Relaxed structures from a DFT study of Mg at the coincidence interface of Cu(111) with N-terminated wurtzite AlN(000-1)

They can include metastable forms and reference structures, such as a clean host or a free molecule. Learned potentials proposed many of the starting structures, and made any amorphous part.

A slab (Al36Cu87MgN36, net moment 5.9 μB), relaxed in r2SCAN with the first 31 atoms held:
160
Lattice="8.849 2.1896 0 -6.3207 6.5687 0 0 0 35.87" pbc="T T F"
N 1.267 1.196 14.029
N 4.219 1.945 14.029
N 7.164 2.667 14.021
N -0.851 3.387 14.015
N 2.095 4.127 14.029
N 5.051 4.865 14.015
N -2.94 5.584 14.015
N -0.003 6.316 14.021
N 2.949 7.043 14.021
Al 0.829 2.896 14.648
Al 3.787 3.656 14.648
Al -3.355 7.284 14.648
Al -4.211 4.38 14.658
Al 6.729 4.367 14.658
Al -1.257 5.089 14.658
Al 1.676 5.836 14.672
Al -0.412 8.021 14.672
Al 2.525 8.737 14.672
Cu -0.004 0.984 17.049
Cu 6.314 3.134 16.995
Cu -1.249 3.168 16.955
Cu -2.552 5.348 16.955
Cu 0.017 5.346 16.995
Cu 2.546 5.334 17.049
Cu 5.061 5.319 16.955
Cu -5.071 5.355 16.995
Cu -1.282 7.519 17.049
Cu 1.263 7.531 16.978
Cu 2.513 0.97 17.111
Cu 3.792 3.136 17.111
Cu 1.276 3.161 17.111
N 0.842 2.909 6.502
N 4.634 6.559 6.502
N -0.423 8.018 6.501
N 3.791 3.639 6.729
N 6.741 4.369 6.729
N -1.265 5.098 6.729
N 1.684 5.828 6.728
N -3.372 7.289 6.729
N 2.527 8.748 6.728
Al 1.244 1.284 7.069
Al 4.289 1.914 7.068
Al 7.104 2.61 7.066
Al -0.767 3.373 7.067
Al 2.047 4.07 7.069
Al 5.036 4.933 7.067
Al -3.008 5.53 7.067
Al -0.02 6.393 7.066
Al 3.025 7.023 7.066
N 1.265 1.201 9.017
N 4.208 1.938 9.017
N 7.166 2.669 9.015
N -0.849 3.396 9.016
N 2.109 4.129 9.017
N 5.055 4.851 9.016
N -2.946 5.59 9.016
N 0.001 6.31 9.015
N 2.943 7.047 9.015
Al 0.842 2.908 9.585
Al 3.79 3.639 9.596
Al 6.74 4.368 9.592
Al -1.264 5.098 9.592
Al 1.685 5.829 9.594
Al 4.634 6.56 9.58
Al -3.372 7.289 9.596
Al -0.423 8.018 9.582
Al 2.527 8.748 9.594
N 0.842 2.907 11.512
N 3.789 3.64 11.519
N 6.737 4.367 11.511
N -1.263 5.097 11.512
N 1.685 5.829 11.515
N 4.634 6.562 11.505
N -3.37 7.29 11.519
N -0.423 8.017 11.508
N 2.526 8.749 11.515
Al 1.263 1.203 12.104
Al 4.216 1.938 12.104
Al 7.161 2.665 12.099
Al -0.847 3.392 12.094
Al 2.102 4.127 12.104
Al 5.054 4.86 12.094
Al -2.947 5.584 12.094
Al 0 6.315 12.099
Al 2.949 7.046 12.099
Cu -0.009 2.424 19.121
Cu 5.068 2.409 19.132
Cu 7.581 2.411 19.11
Cu -3.802 4.604 19.064
Cu -1.267 4.617 19.064
Cu 1.264 4.625 19.13
Cu 3.8 4.612 19.117
Cu 6.328 4.605 19.065
Cu -5.075 6.79 19.133
Cu -2.533 6.789 19.121
Cu 0.004 6.801 19.11
Cu 2.519 6.803 19.11
Cu 2.526 2.418 19.162
Cu -2.532 3.875 21.134
Cu -1.274 1.682 21.163
Cu 1.256 1.679 21.186
Cu 3.794 1.679 21.187
Cu 6.318 1.679 21.182
Cu -0.01 3.877 21.164
Cu 2.523 3.883 21.182
Cu 5.058 3.88 21.163
Cu -3.796 6.055 21.168
Cu -1.266 6.056 21.163
Cu 1.257 6.068 21.18
Cu 3.789 6.071 21.158
Cu 2.517 8.249 21.184
Cu 2.523 0.945 23.242
Cu -0.01 0.95 23.242
Cu -1.27 3.143 23.224
Cu 1.258 3.143 23.231
Cu 3.789 3.144 23.226
Cu 6.313 3.142 23.232
Cu -5.067 5.33 23.24
Cu -2.536 5.324 23.237
Cu -0.012 5.33 23.242
Cu 2.523 5.341 23.23
Cu 5.054 5.34 23.218
Cu -1.273 7.51 23.243
Cu 1.249 7.518 23.251
Cu 0 2.412 25.288
Cu 2.527 2.406 25.286
Cu 5.046 2.401 25.284
Cu 7.577 2.408 25.301
Cu -3.811 4.597 25.306
Cu -1.275 4.596 25.315
Cu 1.259 4.607 25.287
Cu 3.787 4.609 25.271
Cu 6.317 4.603 25.278
Cu -5.062 6.775 25.306
Cu -2.541 6.767 25.316
Cu -0.026 6.775 25.324
Cu 2.503 6.79 25.309
Cu 3.793 1.646 27.334
Cu -1.266 1.705 27.341
Cu 1.265 1.652 27.326
Cu 6.32 1.674 27.339
Cu 2.532 3.874 27.311
Cu 5.052 3.861 27.302
Cu -2.557 3.877 27.363
Cu 0.007 3.882 27.352
Cu -3.798 6.016 27.425
Cu 1.218 6.053 27.39
Cu 3.755 6.085 27.357
Cu 2.544 8.238 27.384
Cu -1.291 6.007 27.459
Cu 2.555 0.986 29.339
Cu 1.335 3.098 29.332
Cu 2.465 5.301 29.326
Cu 4.959 5.265 29.299
Cu -1.253 7.604 29.345
Cu 1.258 7.563 29.337
Cu 0.001 0.999 29.356
Cu 3.793 3.14 29.39
Cu 6.327 3.174 29.383
Mg -1.268 3.429 29.619

A slab (Al36Cu88MgN36, net moment 3.9 μB), relaxed in r2SCAN with the first 31 atoms held:
161
Lattice="8.849 2.1896 0 -6.3207 6.5687 0 0 0 35.87" pbc="T T F"
N 1.267 1.196 14.029
N 4.219 1.945 14.029
N 7.164 2.667 14.021
N -0.851 3.387 14.015
N 2.095 4.127 14.029
N 5.051 4.865 14.015
N -2.94 5.584 14.015
N -0.003 6.316 14.021
N 2.949 7.043 14.021
Al 0.829 2.896 14.648
Al 3.787 3.656 14.648
Al -3.355 7.284 14.648
Al -4.211 4.38 14.658
Al 6.729 4.367 14.658
Al -1.257 5.089 14.658
Al 1.676 5.836 14.672
Al -0.412 8.021 14.672
Al 2.525 8.737 14.672
Cu -0.004 0.984 17.049
Cu 6.314 3.134 16.995
Cu -1.249 3.168 16.955
Cu -2.552 5.348 16.955
Cu 0.017 5.346 16.995
Cu 2.546 5.334 17.049
Cu 5.061 5.319 16.955
Cu -5.071 5.355 16.995
Cu -1.282 7.519 17.049
Cu 1.263 7.531 16.978
Cu 2.513 0.97 17.111
Cu 3.792 3.136 17.111
Cu 1.276 3.161 17.111
Mg 0.019 6.231 5.133
N 0.841 2.912 6.479
N -1.185 5.18 6.48
N 1.576 5.863 6.479
N 4.636 6.553 6.517
N -0.394 7.903 6.45
N 3.789 3.632 6.703
N 6.746 4.364 6.703
N -3.368 7.276 6.699
N 2.53 8.735 6.699
Al 4.293 1.898 7.05
Al 7.109 2.595 7.048
Al -0.786 3.454 6.98
Al 2.027 4.151 6.98
Al -2.92 5.509 6.993
Al 2.957 6.963 6.992
Al 1.244 1.282 7.056
Al 5.039 4.923 7.082
Al -0.001 6.316 7.386
N 1.265 1.202 9.001
N 4.229 1.931 8.994
N 7.151 2.652 8.992
N -0.851 3.408 8.978
N 2.106 4.141 8.979
N 5.056 4.848 9.016
N -2.933 5.589 8.983
N 2.931 7.04 8.982
N -0.001 6.317 9.191
Al 0.84 2.918 9.546
Al -4.219 4.383 9.54
Al -2.1 2.182 9.566
Al 3.78 3.638 9.57
Al -1.291 5.073 9.635
Al 1.721 5.819 9.638
Al -3.369 7.28 9.57
Al 2.528 8.739 9.568
Al 5.891 1.476 9.661
N 5.895 1.461 11.549
N 0.841 2.909 11.495
N 3.787 3.636 11.504
N 6.741 4.365 11.497
N -1.271 5.088 11.538
N 1.697 5.825 11.541
N 4.633 6.565 11.487
N -3.367 7.29 11.505
N 2.524 8.747 11.501
Al 1.263 1.205 12.087
Al 4.206 1.942 12.113
Al 7.168 2.673 12.108
Al -0.844 3.384 12.095
Al 2.104 4.118 12.106
Al 5.053 4.861 12.076
Al -2.956 5.584 12.095
Al 0.001 6.311 12.1
Al 2.957 7.05 12.101
Cu -0.009 2.426 19.12
Cu 5.068 2.409 19.133
Cu 7.581 2.412 19.109
Cu -3.803 4.605 19.062
Cu -1.267 4.618 19.063
Cu 1.264 4.627 19.133
Cu 3.799 4.612 19.121
Cu 6.326 4.604 19.063
Cu -5.075 6.793 19.132
Cu -2.533 6.79 19.121
Cu 0.005 6.802 19.11
Cu 2.52 6.804 19.11
Cu 2.526 2.42 19.165
Cu -2.535 3.874 21.124
Cu -1.278 1.681 21.159
Cu 1.251 1.683 21.188
Cu 3.792 1.68 21.189
Cu 6.319 1.68 21.183
Cu -0.011 3.879 21.164
Cu 2.523 3.883 21.189
Cu 5.056 3.877 21.165
Cu -3.8 6.058 21.164
Cu -1.264 6.059 21.16
Cu 1.259 6.071 21.183
Cu 3.787 6.073 21.16
Cu 2.516 8.252 21.182
Cu -0.017 0.952 23.242
Cu 2.514 0.951 23.24
Cu -1.277 3.143 23.21
Cu 3.789 3.142 23.239
Cu 6.312 3.139 23.24
Cu 1.255 3.151 23.239
Cu -5.07 5.336 23.242
Cu -2.535 5.33 23.211
Cu -0.005 5.337 23.242
Cu 2.522 5.343 23.242
Cu 5.049 5.338 23.211
Cu -1.267 7.517 23.242
Cu 1.255 7.523 23.258
Cu -0.013 2.412 25.276
Cu 2.517 2.41 25.297
Cu 5.054 2.402 25.312
Cu 7.576 2.397 25.327
Cu -3.8 4.602 25.273
Cu -1.274 4.594 25.272
Cu 1.255 4.612 25.313
Cu 3.784 4.6 25.277
Cu 6.305 4.6 25.271
Cu -5.079 6.784 25.314
Cu -2.542 6.785 25.28
Cu -0.003 6.796 25.33
Cu 2.505 6.793 25.329
Cu -1.298 1.677 27.309
Cu 1.234 1.681 27.338
Cu 3.787 1.656 27.339
Cu -2.539 3.864 27.328
Cu -0.015 3.854 27.346
Cu 2.533 3.881 27.338
Cu 5.038 3.876 27.346
Cu -1.266 6.033 27.315
Cu 3.794 6.075 27.311
Cu -3.791 6.056 27.353
Cu 6.302 1.708 27.454
Cu 1.228 6.034 27.459
Cu 2.548 8.235 27.457
Cu 2.439 0.939 29.336
Cu -0.145 1.124 29.327
Cu 3.835 3.079 29.335
Cu 1.28 3.218 29.335
Cu -3.825 4.577 29.308
Cu -1.265 4.611 29.308
Cu 6.33 4.568 29.307
Cu 2.731 5.36 29.328
Cu -1.356 7.316 29.328
Cu 1.25 7.521 29.381
